Formula	Symmetry	Functional	Cell volume per atom [A^3/atom]
orthorhombic Hf5C4P	Immm, No. 71	DFT-HSE06	13.6